Calculated properties

## the aqueous equilibrium [Cu(CN)2(H2O)2]⁻ + CN⁻ ⇌ [Cu(CN)3]²⁻ + 2 H2O, ligand, in any protonation state: cyanide
LC-ωPBE-D3(BJ)/SMD//B3LYP-D4 with no outer waters results
remark: the same calculation in ωB97M-V/SMD missed its lab check; the method's mean absolute error on like measurements is 8.8 log units
log10 of the binding constant at 25 °C: 11.6

## solution equilibrium [Co(H₂O)₆]^3+ + C₂H₄NO₂^- <=> [Co(C₂H₄NO₂)(H₂O)₄]^2+ + 2 H₂O with water as the solvent, ligand, in any protonation state: glycinate
ωB97M-V/SMD//B3LYP-D4 with no outer waters results
remark: this method missed its lab check; the method's mean absolute error on like measurements is 8.1 log units
log10 of the binding constant at 25 °C: 30.6
standard Gibbs energy of reaction at 25 °C: -174.7 kJ/mol

## [In(H₂O)₆]³⁺ + C₂H₃N ⇌ [In(C₂H₃N)(H₂O)₅]³⁺ + H₂O in water, ligand, in any protonation state: acetonitrile
ωB97M-V/C-PCM//B3LYP-D4 with no outer waters results
remark: the same calculation in ωB97M-V/SMD missed its lab check
log10 of the binding constant at 25 °C: -0.2

## complexation equilibrium [Ni(C₂O₄)(H₂O)₄](aq) + C₂O₄²⁻(aq) ⇌ [Ni(C₂O₄)₂(H₂O)₂]²⁻(aq) + 2 H₂O, ligand, in any protonation state: oxalate
LC-ωPBE-D3(BJ)/SMD//B3LYP-D4 with no outer waters results
remark: the same calculation in ωB97M-V/SMD missed its lab check; the method's mean absolute error on like measurements is 8.8 log units
log10 of the binding constant at 25 °C: 10.8

## aqueous equilibrium [PbF3]⁻ + F⁻ ⇌ [PbF4]²⁻
ωB97M-V/C-PCM//B3LYP-D4 with no outer waters results
remark: the same calculation in ωB97M-V/SMD missed its lab check
log10 of the binding constant at 25 °C: 2.5

## the aqueous equilibrium [Hg(H2O)6]²⁺ + SO4²⁻ ⇌ [Hg(SO4)(H2O)5] + H2O, ligand, in any protonation state: sulfate
r2SCAN-D4/SMD//B3LYP-D4 with no outer waters results
remark: the same calculation in ωB97M-V/SMD missed its lab check; the method's mean absolute error on like measurements is 8.8 log units
log10 of the binding constant at 25 °C: 12.2

## reaction of [Al(H₂O)₆]³⁺ with H₂PO₂⁻ in water to give [Al(H₂PO₂)(H₂O)₅]²⁺ and H₂O, ligand, in any protonation state: hypophosphite
ωB97M-V/SMD//B3LYP-D4 with 12 explicit outer waters plus a DLPNO-CCSD(T) correction found without them results
remark: the same calculation in ωB97M-V/SMD missed its lab check; the method's mean absolute error on like measurements is 2.3 log units
log10 of the binding constant at 25 °C: 4.2

## the aqueous equilibrium [In(H2O)6]³⁺ + C7H4O3²⁻ ⇌ [In(C7H5O3)(OH)(H2O)4]⁺ + H2O, ligand, in any protonation state: salicylate
r2SCAN-D4/SMD//B3LYP-D4 with no outer waters results
remark: the same calculation in ωB97M-V/SMD missed its lab check; the method's mean absolute error on like measurements is 8.8 log units
log10 of the binding constant at 25 °C: 31.2

## complexation reaction [In(H₂O)₆]³⁺ + C₄H₅NO₄²⁻ = [In(C₄H₅NO₄)(H₂O)₄]⁺ + 2 H₂O in water, ligand, in any protonation state: iminodiacetate
PBE0-D3(BJ)/SMD//B3LYP-D4 with no outer waters results
remark: the same calculation in ωB97M-V/SMD missed its lab check; the method's mean absolute error on like measurements is 8.8 log units
log10 of the binding constant at 25 °C: 28.5

## reaction of the [Al(C₃H₂O₄)(H₂O)₄]⁺ cation with the C₃H₂O₄²⁻ dianion in water to produce [Al(C₃H₂O₄)₂(H₂O)₂]⁻ plus 2 H₂O, ligand, in any protonation state: malonate
ωB97M-V/C-PCM//B3LYP-D4 with no outer waters results
remark: the same calculation in ωB97M-V/SMD missed its lab check
log10 of the binding constant at 25 °C: 28.6

## aqueous-phase ligand exchange between [VF₃(H₂O)₃] and F⁻ yielding [VF₄(H₂O)₂]⁻ + H₂O
ωB97M-V/SMD//B3LYP-D4 with no outer waters results
remark: this method missed its lab check; the method's mean absolute error on like measurements is 8.1 log units
log10 of the binding constant at 25 °C: 13.6
standard Gibbs energy of reaction at 25 °C: -77.4 kJ/mol

## aqueous equilibrium [GaF4(H2O)2]⁻ + F⁻ ⇌ [GaF5]²⁻ + 2 H2O
ωB97M-V/C-PCM//B3LYP-D4 with no outer waters results
remark: the same calculation in ωB97M-V/SMD missed its lab check
log10 of the binding constant at 25 °C: 12.4